Simulation summary

Task: estimate the TPSSh result for C22H17N (space group C2, #5).
Answer: calculated band gap 3.6 eV

Task: estimate the HSE06+D3(BJ) result for C11H17NO3 (space group P1, #1) (+1.5% uniaxial strain along [001], other dimensions held).
Answer: calculated band gap 5.7 eV

Task: estimate the B1WC result for KO (potassium peroxide) (space group Cmce, #64) (-0.75% uniaxial strain along [100]).
Answer: calculated band gap 3.9 eV

Q: What does r²SCAN give for VHf2 (space group C2/m, #12)?
A: The calculated band gap is 0.0 eV.

Task: estimate the r2SCAN+D3(BJ) result for CdAsI (space group P21/m, #11).
Answer: calculated band gap 0.0 eV

Q: What does revTPSS give for VLiPO5 (space group Pnma, #62)?
A: The calculated band gap is 0.6 eV.

Q: What does DSH give for H2Zn2O3 (space group P-3m1)?
A: The calculated band gap is 4.6 eV.

Q: What does HSE give for zeta′-SnAu5 (+1.5% shear strain between [0001] and [1-100])?
A: The calculated band gap is 0.0 eV.
In experiments on unstrained SnAu5 (R32), the band gap is 0 eV (a metal, no gap).

Q: What does RS-DDH give for CS14 (space group R-3m, #166) (at 8 GPa)?
A: The calculated band gap is 3.1 eV.

Task: estimate the HSE result for RhPt6Co4Fe (space group Pmm2, #25).
Answer: calculated band gap 0.0 eV

Q: What does HSE give for Bi2WO6 (space group Aea2) (+1% biaxial strain in the (100) plane)?
A: The calculated band gap is 3.7 eV.

Q: What does DFT-LDA give for C12H4F4Cl2O2 (space group P-1, #2) (at 4 GPa)?
A: The calculated band gap is 0.6 eV.

Q: What does HISS+SOC give for Bi2Hf6As (space group P-62m, #189)?
A: The calculated band gap is 0.0 eV.

Task: estimate the HSE result for Cu7Ag2 (space group P-31m, #162) (on the lattice of Ni2Cu7).
Answer: calculated band gap 0.0 eV

Task: estimate the evGW@r2SCAN result for Rb2TeO2F4 (space group I4/m) (-1.5% uniaxial strain along [100]).
Answer: calculated band gap 8.5 eV

Q: What does HSE give for TiPt2Al5 (space group I4/mmm) (-1.2% uniaxial strain along [100])?
A: The calculated band gap is 0.0 eV.

Task: estimate the rev-vdW-DF2 result for PtZr2HfSe8 (space group P2/m, #10).
Answer: calculated band gap 0.3 eV

Task: estimate the TM result for BaBiO3 (barium bismuthate) (space group Pm-3m, #221).
Answer: calculated band gap 0.0 eV

Task: estimate the DFT-LDA result for A-site-ordered spinel Cr4InCuSe8 (spins parallel).
Answer: calculated band gap 0.0 eV

Q: What does mBJ give for ZnCa4O5 (space group I4, #79)?
A: The calculated band gap is 5.2 eV.

Q: What does r²SCAN give for AgCuTi (space group P6/mmm, #191)?
A: The calculated band gap is 0.0 eV.

Q: What does GGA-PBEsol give for Nb3Te5 (space group P1, #1)?
A: The calculated band gap is 0.0 eV.

Task: estimate the HISS result for C10H10Cl4N2Pt (space group C2/m, #12).
Answer: calculated band gap 2.6 eV

Q: What does HISS give for NiCo4WSi9 (space group R3m, #160) (-3.6% uniaxial strain along [1-100])?
A: The calculated band gap is 0.0 eV.